At the HSE06 level, CsCuAu2S2 (space group C2/m) shows a theoretical Eg^dir of 2.52 eV.
At the HSE06 level, orthorhombic BiMg2VO6 (space group No. 63) shows a theoretical Eg^dir of 4.69 eV.